Calculated properties

Formula	Symmetry	Case	Method	Result
La3Mg4Y	P4/mmm, No. 123	fixed Sr3Mg4Y cell	SevenNet-l3i5 (machine-learned potential)	C44 13.66 GPa; Hill-averaged Poisson ratio 0.365
Na2BeSnP2	P3m1	on the lattice of Na2BeGeP2	SevenNet-l3i5 (machine-learned potential)	C44 13.53 GPa; Hill-averaged Poisson ratio 0.331; longitudinal sound velocity vl (polycrystalline) 5.346 km/s; polycrystalline shear wave velocity 2.688 km/s; Debye characteristic temperature from elastic data 332.6 K
ordered Hg0.25Zn0.75S	R3m, No. 160	-	Stillinger-Weber (force field)	C44 21.48 GPa; Hill-averaged Poisson ratio 0.361; longitudinal sound velocity vl (polycrystalline) 4.742 km/s; polycrystalline shear wave velocity 2.210 km/s; Debye characteristic temperature from elastic data 268.3 K
Be2CdMgSe4	P3m1, No. 156	-	SevenNet-l3i5+D3(BJ) (machine-learned potential)	C44 3.79 GPa; Hill-averaged Poisson ratio 0.404; longitudinal sound velocity vl (polycrystalline) 4.052 km/s; polycrystalline shear wave velocity 1.625 km/s; Debye characteristic temperature from elastic data 196.6 K
BiCl6KMn	P312, No. 149	-	PBEsol	C44 6.59 GPa; highest spin magnetic moment among all atomic sites 4.407 Bohr magnetons; spin-orbit-induced magnetic anisotropy energy (positive for an easy axis) 0.017 meV per atom; magnetocrystalline anisotropy energy density (positive for an easy axis) 0.092 MJ/m³; M_orb for the most magnetic atomic species 0.004 Bohr magnetons; Hill-averaged Poisson ratio 0.326
Hg5S4Te2Zn	P3m1, No. 156	-	GAM	C44 11.74 GPa; Hill-averaged Poisson ratio 0.369; longitudinal sound velocity vl (polycrystalline) 2.758 km/s; polycrystalline shear wave velocity 1.258 km/s; Debye characteristic temperature from elastic data 135.1 K
AgCu5Ni	R3m, No. 160	-	SevenNet-l3i5 (machine-learned potential)	C44 30.93 GPa; Hill-averaged Poisson ratio 0.377; longitudinal sound velocity vl (polycrystalline) 4.511 km/s; polycrystalline shear wave velocity 2.007 km/s; Debye characteristic temperature from elastic data 288.9 K
Au4Nb	I4/m, No. 87	-	PET-OMat-S (machine-learned potential)	C44 47.25 GPa; Hill-averaged Poisson ratio 0.399; longitudinal sound velocity vl (polycrystalline) 3.410 km/s; polycrystalline shear wave velocity 1.399 km/s; Debye characteristic temperature from elastic data 180.5 K